Computed values

HSE06-D3(BJ)//r2SCAN+rVV10 with a CCSD(T) cluster correction run on (101) surface of α-cristobalite SiO2 with a single-silanol density of 4.9 nm⁻², etch step (*O)2SiF2 + FNO(g) → (*O)SiF3 + *ONO (FNO breaking the Si-O back bond; once the site has reacted with 1 HF), cell area 1.63 nm² (remark: r2SCAN+rVV10 missed its lab check on barriers; a lower path may exist) finished: activation energy from the adsorbed state = 0.71 eV, energy of the transition state with respect to the infinitely separated reactants = 0.26 eV, energy barrier for the reverse reaction = 0.41 eV
r2SCAN+rVV10 run on NH2- and H-passivated Si(100)-2×1 with one of each per dimer, lined up on opposite sides of the dimer row, reaction N-H* + AlMe2(OiPr) → N-AlMe(OiPr)* + CH4 (first ligand exchange), cell area 1.18 nm² (remark: this method missed its lab check on barriers) finished: activation energy from the adsorbed state = 1.11 eV, barrier height measured from the separated reactants = -0.50 eV, Ea,rev (from adsorbed products) = 1.12 eV
optB88-vdW//r2SCAN+rVV10 run on Si0.5Ge0.5(100)-(2×1), with one H on each dimer atom, reaction BuSH → SBu* + H* (by S-H scission, opening one of the surface's Si-Ge bonds; BuSH = butanethiol), 1.22 nm² cell (remark: r2SCAN+rVV10 missed its lab check on barriers; a higher saddle may lie on the way; one random arrangement of the alloy; the saddle covers only part of the step) finished: activation barrier from the adsorbed state = 1.03 eV, energy of the transition state with respect to the separated reactants = 0.52 eV